DFT results

Within DFT (PBEsol), Pb2HfZrO6 (space group P4/mmm) (remark: doubtful) is found to have a direction-averaged hole mass mh (harmonic mean) of 1.619 m0.
AlInSc2O6 (space group Cm) (lattice parameters set to Sc2GaAlO6 values) was studied in DFT (PBE), where its direction-averaged hole mass mh (harmonic mean) equals 3.284 m0.
Hf2SrBaO6 (space group P4/mmm) (+2% biaxial strain in (100), no Poisson relaxation) was studied in DFT (PBEsol) (remark: doubtful), where its direction-averaged hole mass mh (harmonic mean) equals 1.224 m0.
Within DFT (PBEsol), MgSr2Ge2O7 melilite (remark: doubtful) is found to have a direction-averaged hole mass mh (harmonic mean) of 5.644 m0.
Within DFT (PBE), TiHfPb2S6 (space group Pmm2) (at 2 gigapascals) (remark: doubtful) is found to have a direction-averaged hole mass mh (harmonic mean) of 0.646 m0.
SnMgO3 (space group R32) was studied in DFT (PBEsol), where its direction-averaged hole mass mh (harmonic mean) equals 2.041 m0.
Within DFT (LDA), cuprite Cu2O is found to have a direction-averaged hole mass mh (harmonic mean) of 0.427 m0. In experiments on Cu2O (Pn-3m), the hole mass is 0.7 m_e.
Within DFT (PBE), PbHfO3 (space group Pbam) (+1% uniaxial strain along [010], other dimensions held) (remark: doubtful) is found to have a direction-averaged hole mass mh (harmonic mean) of 0.718 m0.
Within GFN1-xTB (tight binding), 27R-SiC (-0.5% equibiaxial strain in (0001)) is found to have a direction-averaged hole mass mh (harmonic mean) of 0.926 m0. Measurements on unstrained SiC (α, P63mc) find a hole mass of 1 m_e (weighted average).
Within PW91, AlInO3 (space group Cm) (-1.5% axial strain in the [001] direction) (remark: doubtful) is found to have a direction-averaged hole mass mh (harmonic mean) of 3.468 m0.
Within DFT (PBEsol), Sr3HfZr2O9 (space group Cmmm) (remark: doubtful) is found to have a direction-averaged hole mass mh (harmonic mean) of 1.227 m0.
Within PBE+D3(BJ), AlAuSe2 (space group Pmn21) (+1.2% axial strain in the [100] direction) is found to have a direction-averaged hole mass mh (harmonic mean) of 0.264 m0, a ΔE vs. the undeformed cell of 0.754 meV per atom and a σ (uniaxial, tension positive) of 0.867 GPa.